{"formula": "elementary step HCOOH* → HCO* + OH* over Mo(110) in the presence of 2.7 preadsorbed N(CH3)2 species per nm²", "case": "slab area 1.12 × 10⁻¹⁴ cm² per cell", "xc": "optB88-vdW//rev-vdW-DF2", "remark": "the same calculation in rev-vdW-DF2 missed its lab check on clean surfaces' barriers", "activation energy (E_a) relative to the adsorbed reactant state [eV]": 0.14, "reverse activation barrier from the separately adsorbed products [eV]": 1.74, "ΔE_TS relative to the clean surface (gas-phase reference for both) [eV]": 0.03}
{"formula": "rutile GeO2", "sg": "P42/mnm", "case": "Zn-on-Ge substitution, spin magnetic moments of 1 and 0 μB in charge states -1 and -2, respectively", "xc": "DD-r2SCAN", "remark": "such values missed their lab check", "photoluminescence linewidth at 0 K for recombination of a conduction-band electron with the defect in charge state -1 [eV]": 0.58, "full width at half maximum of the emission band at 0 K for hole capture at charge -2 [eV]": 0.54}
{"formula": "hydroxylated α-cristobalite SiO2(101) (single silanols, 4.9 OH/nm²)", "case": "reaction Zn-O-H* + ZnEt2 → Zn-O-ZnEt* + C2H6 (next cycle's ligand exchange; following O-H* + ZnMe2 → O-ZnMe* + CH4 and then O-ZnMe* + H2O → O-Zn(OH)* + CH4; the grafted Zn is bonded to one O and one OH of the surface), simulation box cross-sectional area: 1.63 nm2", "xc": "transition-state theory on HSE06-D3(BJ)//r2SCAN+rVV10 with a ωB97M-V cluster correction", "remark": "r2SCAN+rVV10 missed its lab check on barriers; a barrierless path may exist; the reference surface relaxed to a lower form", "log10 of the number of barrier crossings per second per free site from the gas at 1 Torr and 100 °C": -7.2, "log10 of the number of barrier crossings per second per free site from the gas at 1 Torr and 200 °C": -5.5, "log10 of the number of barrier crossings per second per free site from the gas at 1 Torr and 300 °C": -4.4, "log10 of the number of barrier crossings per second per free site from the gas at 1 Torr and 400 °C": -3.6, "log10(k/s⁻¹) from the adsorbed state at 100 °C": -3.5, "log10(k/s⁻¹) from the adsorbed state at 200 °C": 0.0}
{"formula": "TiSi", "sg": "Pnma", "case": "La migration by the vacancy mechanism, on Si's site, paired with a vacancy of Si, axes b < c < a", "xc": "RPBE on r2SCAN geometries", "remark": "not checked against measurements; activation energies built on it missed their lab check", "migration energy along [010] [eV]": 2.86, "in-plane (100) migration barrier, upper bound [eV]": 4.38, "upper-bound activation energy for migration in three dimensions [eV]": 4.44, "peak energy of the highest impurity–vacancy exchange step, measured from the most strongly bound impurity–vacancy pair [eV]": 2.86}
{"formula": "initial complex formed between Ti(CH3)Cl3 and CH3OH in the gas phase before protolytic cleavage to Ti(CH3O)Cl3 and CH4", "case": "2S+1 = 1", "xc": "ωB97X-D3(BJ)", "titanium–carbon distance for the bond that the reaction cleaves [angstrom]": 2.04, "Ti-C Mayer bond order (bond broken by the reaction)": 1.19, "hydrogen–oxygen distance for the bond that the reaction cleaves [angstrom]": 0.97, "H-O Mayer bond order (bond broken by the reaction)": 0.93, "d(Ti–O) for the bond formed by the reaction [angstrom]": 2.22, "Mayer bond order (MBO) of the Ti–O bond created during the reaction": 0.30}
{"formula": "initially bare ZrN(100), after replacing 4.8 N per nm² by 3 F each", "case": "periodic surface cell, 0.84 nm² in area", "xc": "r2SCAN+rVV10", "remark": "a rebuilt layer, which a real surface needn't reach; its electronic state is in doubt", "average Bader charge, before surface modification, on surface Zr atoms that receive 1 added F [e]": 1.93, "q_Zr from Bader analysis, averaged over surface Zr with 1 bonded added F, after modification [e]": 1.91, "average backbond length to N before the modification for surface Zr bound to 1 of the added F (intact backbonds only) [angstrom]": 2.282, "mean d(Zr–N) of intact back bonds, post-modification, surface Zr with 1 added F [angstrom]": 2.269}
{"formula": "surface decomposition of CH3N(CH3)CH2CH* to CH3N(CH3)CHCH* + H* on the Al termination of NiAl(100)", "xc": "harmonic transition-state theory on rev-vdW-DF2", "remark": "this method missed its lab check on barriers", "log₁₀ of the forward rate constant k_f (s⁻¹) at 200 °C": 5.4, "log₁₀ of the forward rate constant k_f (s⁻¹) at 300 °C": 6.8, "log₁₀ of the forward rate constant k_f (s⁻¹) at 400 °C": 7.8, "300 °C reverse rate constant per site at unit coverages, log10(k/s⁻¹)": 2.2}
{"formula": "C", "sg": "Fd-3m", "case": "Be at a substitutional site paired with Mg at a substitutional site, charge -1, spin 1/2, about Cs symmetry, nucleus: Mg with 1 Be at 1.91 Å and 8 C at 1.94 to 2.57 Å, part of the defect, 2.01 Å from the atom with the most spin", "xc": "PBEsol on HSE06 geometries", "²⁵Mg nuclear quadrupole coupling constant [MHz]": 14.5, "N↑ − N↓ in the atom's Voronoi cell [electrons]": 0.052}
{"formula": "IrO2", "sg": "P42/mnm", "case": "Co on Ir's site", "xc": "PBEsol on r2SCAN geometries", "atomic magnetic moment of cobalt [Bohr magnetons]": 0}
{"formula": "atomic chlorine (one atom) on a freestanding monolayer h-BN nanosheet with a single N-site vacancy", "case": "inequivalent top and bottom sides of the relaxed defect, top assigned to one of them by convention", "xc": "RPBE-D3(0) on r2SCAN+rVV10 geometries", "remark": "barely checked against measurements", "E_b (most stable site, vs. free atom, positive when bound) [eV]": 4.44, "energy relative to ½ Cl2, at its deepest site [eV]": -3.14, "ΔE_trap at the deepest site (relative to a pristine-sheet adatom, negative if trapped) [eV]": -3.82}
{"formula": "Ti2AlN", "sg": "P63/mmc", "case": "interstitial Au diffusion", "xc": "r²SCAN", "remark": "not checked against measurements", "migration energy in the (001) plane [eV]": 0.16, "transition-state solution energy of Au, highest saddle, vs. elemental bulk Au [eV]": 1.62}
{"formula": "wurtzite GaN", "case": "Zn-on-Ga substitution paired with a vacancy on the Ga sublattice, M_tot = 2 μ_B at q = 0, M_tot = 3 μ_B at q = -1, metastable state at q = 0", "xc": "HSE", "remark": "the same atoms are lower as another defect; may be a broken-symmetry spin state; the spin is unsure", "mass-weighted displacement ΔQ between charge states 0 and -1 [amu^½ Å]": 1.77, "largest single-atom relaxation between charge states 0 and -1 [angstrom]": 0.17}
{"formula": "the reaction Al(CH3)2Cl* → Al(CH3)Cl* + CH3* on Al-terminated Al3Ti(110) precovered with 17.1 Al per nm²", "case": "1.4 nm² cell", "xc": "harmonic transition-state theory on r2SCAN+rVV10//rev-vdW-DF2", "remark": "the same calculation in rev-vdW-DF2 missed its lab check on clean surfaces' barriers; the barrier may be too high, as the path starts above the reactants' lowest state; may be too fast, as any rise to the separated fragments isn't counted", "log₁₀ of the forward rate constant k_f (s⁻¹) at 200 °C": 9.9, "log₁₀ of the forward rate constant k_f (s⁻¹) at 300 °C": 10.3, "log₁₀ of the forward rate constant k_f (s⁻¹) at 400 °C": 10.6, "log10 of the fraction of gas-phase collisions with the surface that lead to reaction at 300 °C": -0.1}
{"formula": "sapphire (Al2O3)", "case": "Si-on-Al substitution paired with interstitial O, charge 0, spin 1/2, about C1 symmetry, nucleus: Al with 6 O at 1.83 to 2.03 Å, 1.85 Å from the atom with the most spin", "xc": "r2SCAN on HSE06 geometries", "remark": "this charge is never the stable one", "quadrupole coupling constant C_Q(²⁷Al) [MHz]": 9.28, "N↑ − N↓ in the atom's Voronoi cell [electrons]": -0.006}
{"formula": "HfO2/SiO2 on Si0.75Ge0.25(001) strained to Si", "case": "Si atom (bonded to 1 H at 1.49 Å, 2 Si at 2.35 Å and 1 Ge at 2.40 Å; bonded to the added H; 1.5 Å into the Si0.75Ge0.25 from the Si0.75Ge0.25/SiO2 interface at the channel's upper face) at a Si vacancy with added H (charge -1; 2.6 Å into the Si0.75Ge0.25 from the Si0.75Ge0.25/SiO2 interface at the channel's upper face) in a stack", "xc": "PBEsol ΔSCF on HSE06 geometries", "remark": "atoms' shifts narrowly missed their lab check; one small model of the interface; the alloy is an ordered stand-in; the frozen core made Si's shifts 12% too large in test molecules", "XPS binding-energy shift of Si 2p from the same atom's defect-free value [eV]": -0.29, "initial-state term of ΔE_B(Si 2p) relative to the same atom in the defect-free model [eV]": -0.45, "Si 2p ΔBE, final-state part (with defect minus without, same atom) [eV]": 0.16}
{"formula": "amorphous ternary oxide containing gallium and zinc in a mole ratio of 1 to 2", "case": "O atom (bonded to 2 Ga and 2 Zn; 3.52 Å from the defect) at interstitial H (charge -1; as a hydroxyl; nearest metals Zn at 2.5 Å, Ga at 2.5 Å, Zn at 2.6 Å, Zn at 2.7 Å and Zn at 3.0 Å)", "xc": "r²SCAN", "remark": "such values missed their lab check; a learned potential made the glass; metals trap two of the electrons, and in HSE06 such forms are almost never as stable as charge +1; includes a lasting rearrangement of the glass", "¹⁷O C_Q [MHz]": -2.94, "EFG tensor asymmetry": 0.45}
{"formula": "polar orthorhombic (Pca21) ZrO2 with Mg on 3.12% of the cation sites and Mo on 3.12% of the cation sites", "case": "σ = 0, Zr30MgMoO64 SQS (one configuration), homogeneous P reversal through Pbcm, O anions traversing the metal planes", "xc": "r2SCAN+rVV10", "remark": "this method missed its lab check; real films switch at far lower fields", "intrinsic coercive field from max. dE/dP along the path, forward switching [MV/cm]": 13.5, "intrinsic E_c from the steepest slope of the path (backward) [MV/cm]": 13.5}
{"formula": "amorphous-phase GeSe", "case": "one He atom, single-cell bottleneck, center-to-nearest-atom distance 2.15 Å in the pristine glass, closest approach 2.60 Å between He and Se, evaluated at the transition state", "xc": "r2SCAN+rVV10", "remark": "a learned potential made the glass", "highest harmonic frequency from the guest-only partial Hessian [cm^-1]": 470, "harmonic wavenumber ν̃ of the 2nd highest guest mode in a rigid glass matrix [cm^-1]": 300}
{"formula": "amorphous InGaZnO4 with 6.9 OH per nm²", "case": "surface O atom (bonded to Ga and In, and to Zr of the adsorbate; 0.5 Å below the adsorbate-free surface's top heavy atom) beside the adsorbed product of the step O-H* + O-Zr(C5H5)(NMe2)2* → (O)2Zr(C5H5)(NMe2)* + HNMe2 (earlier: ZrCp(NMe2)3 binds at O-H and loses NMe2 as HNMe2), coverage 0.86 per nm²", "xc": "r2SCAN ΔSCF on r2SCAN+rVV10 geometries", "remark": "its lab check passed, but had no case like this; one small patch, and a learned potential made the glass; the surface is metastable, as it has a lower form; the product may have lower forms", "O 1s binding energy (referenced to the vacuum level of the adsorbate-free surface, calibrated to one measured line) [eV]": 535.20, "O 1s CLS relative to the substrate component [eV]": 0.66, "O 1s initial-state shift vs. the substrate line [eV]": 0.49, "O 1s core-level shift from the substrate line (final-state part only) [eV]": 0.17}
{"formula": "aqueous reaction C2H10O3Si3 (SMILES C[Si]1(C)O[SiH2]O[SiH2]O1) + H3PO4 → Si(CH3)2(OP(O)(OH)2)(OSiH2OSiH2OH)", "case": "1 M in pure H2O, no dissociation, no explicit solvent waters", "xc": "ωB97M-V/SMD//B3LYP-D4", "remark": "checked against only a few measurements", "Gibbs free energy change for the reaction at 25 °C [kJ/mol]": 3.0, "electronic reaction energy [kJ/mol]": -47.3}
{"formula": "zincite (ZnO)", "case": "Ag-on-Zn substitution paired with a vacancy on the O sublattice, charge 0, spin 1/2, about Cs symmetry, nucleus: O with 4 Zn at 1.94 to 1.99 Å, 3.5 Å from the atom with the most spin, mean of 2 alike", "xc": "HSE", "remark": "this charge is never the stable one", "¹⁷O Fermi contact term [MHz]": -13.6, "electron–nuclear dipolar coupling constant T for ¹⁷O (A∥ = A_iso + 2T) [MHz]": -4.51, "¹⁷O quadrupole coupling constant [MHz]": -0.84, "asymmetry parameter of the electric-field-gradient (EFG) tensor": 0.43, "N↑ − N↓ in the atom's Voronoi cell [electrons]": 0.028, "s-orbital spin population in the atom's PAW sphere [electrons]": 0.002}
{"formula": "otherwise bare Si(001)-(2×1)", "case": "reaction F* + H* → HF(g) (recombinative desorption) at facing atoms of two dimer rows (Si-F and Si-H), slab model with a 2.36 nm² lateral cell", "xc": "transition-state theory on RPBE//r2SCAN+rVV10", "remark": "r2SCAN+rVV10 missed its lab check on barriers; a state with two lone dangling bonds may have a lower, spin-polarized form", "common logarithm of the reaction rate constant over the barrier (s⁻¹) at T = 400 °C": -5.3, "common logarithm of the reaction rate constant over the barrier (s⁻¹) at T = 600 °C": -0.9, "common logarithm of the reaction rate constant over the barrier (s⁻¹) at T = 800 °C": 1.8, "common logarithm of the reaction rate constant over the barrier (s⁻¹) at T = 1000 °C": 3.7}
{"formula": "HfH(NH2)CpCl adsorbed on Hf/N-terminated HfN(100)", "xc": "rev-vdW-DF2", "remark": "this method missed its lab check", "E_f [Hf(s)/CH4(g)/HCl(g)/NH3(g)/H2(g) references] [eV]": -0.90}
{"formula": "Ti5Si3", "sg": "P63/mcm", "case": "interstitial N diffusion, highest TS for [001] diffusion, N–Ti coordination number 3", "xc": "r²SCAN", "remark": "rough, from a coarse k-mesh", "defect relaxation volume [Å3]": 6.8}
{"formula": "an extra C atom in amorphous Ta50N32O18", "case": "in one cell, at the most stable site, with nearby atoms Ta 2.09, Ta 2.10, Ta 2.20, Ta 2.21, Ta 2.22, Ta 2.27 Å away, without zero-point energy", "xc": "PBEsol on rescaled r2SCAN geometries", "remark": "not checked against measurements; a most stable site has a host atom moved to another place, and a lower one may have been missed; a learned potential made the glass", "per-atom solution energy at the ground-state site, relative to diamond [eV]": -1.23}
{"formula": "antipolar o-Hf0.5Zr0.5O2 (Pbca) with 18.8% Tm cation substitution compensated by 4.69% vacancies on the O sublattice", "case": "fully relaxed Hf13Zr13Tm6O61 supercell, one special quasi-random structure", "xc": "HSE06 on r2SCAN+rVV10 geometries", "remark": "not checked against measurements; a more distorted form of the stress-free antipolar phase is lower; 4f levels left out", "calculated energy band gap (counting any defect levels) [eV]": 5.29}
{"formula": "bond scission RuF5* → RuF4* + F* on Ru/Si-terminated CsCl-structure RuSi(110) bearing 7.2 coadsorbed CH3 per nm²", "case": "slab area 0.97 × 10⁻¹⁴ cm² per cell", "xc": "harmonic transition-state theory on optB88-vdW//rev-vdW-DF2", "remark": "the same calculation in rev-vdW-DF2 missed its lab check on clean surfaces' barriers; the saddle has no imaginary mode on a rigid slab; the surface itself rearranges; the layer rearranges into a higher form than its reference, and a lower one may exist; the saddle is mainly another motion than the bond's breaking; may be too fast, as any rise to the separated fragments isn't counted", "common logarithm of the reaction probability per surface collision from the gas phase at 300 °C, layer blocking not included": 0.0}
{"formula": "HfO2, tetragonal, S.G. P42/nmc, cation sites 3.12% Sr and 6.25% Nb", "case": "fully relaxed Hf29Nb2SrO64 supercell, one special quasi-random structure", "xc": "DFT-LDA", "remark": "not checked against measurements; the tetragonal cell is distorted, and is tetragonal only on average", "pseudocubic lattice parameter, shortest axis [angstrom]": 5.038, "intermediate pseudocubic lattice parameter [angstrom]": 5.044, "maximum pseudocubic lattice parameter [angstrom]": 5.091}
{"formula": "amorphous InGaZnO_x (In/Ga/Zn molar ratio 3/1/1)", "case": "Zn atom (bonded to 4 O; 3.67 Å from the defect) at an O vacancy (charge 0; the missing O was bonded to 3 In; nearest metals In at 1.7 Å, In at 1.9 Å, In at 2.0 Å, In at 3.6 Å and Zn at 3.7 Å)", "xc": "LAK on r2SCAN geometries", "remark": "such values missed their lab check; a learned potential made the glass", "QCC C_Q for Zn-67 [MHz]": 28.1}
{"formula": "hydrogen-doped TiO2 in the anatase (I41/amd) structure (H on 1.56% of O sites, 9.1×10²⁰ H atoms per cm³)", "case": "periodically repeated neutral dopants, lattice constants fixed at the undoped r2SCAN values, no SOC", "xc": "LAK on r2SCAN geometries", "remark": "the same calculation in HSE06 missed its lab check", "calculated dopant-induced band-gap change ΔE_g between host-derived band edges [eV]": 0.083}
{"formula": "Si–O bond cleavage in Si(OSiH3)(OH)2-OSiH3 (a cluster model of SiO2) by F⁻ in aqueous solution", "case": "4 extra explicit H2O, [etchant] = 1 M, associative pathway", "xc": "ωB97M-V/C-PCM//B3LYP-D4", "remark": "this method missed its lab check", "Gibbs energy of activation at 25 °C taken as the largest increase from the reactants or any preceding minimum [kJ/mol]": 55.1, "log10 of the Eyring rate constant per bond (s⁻¹) at 25 °C and 1 M etchant": 3.1}
{"formula": "V_O+H complex in a-InGaO with In:Ga = 1:1", "case": "mean across sites", "xc": "HSE06 + transition-state theory with r2SCAN prefactors", "remark": "a learned potential made the glass; not checked against measurements; in r2SCAN it would probably ionise first at some sites; leaves out hops that are too fast for the theory, which lowers the mean", "log10 of the jump rate in Hz at 400 °C, lowest-barrier H hop between metal neighbours, charge state +1": 1.5}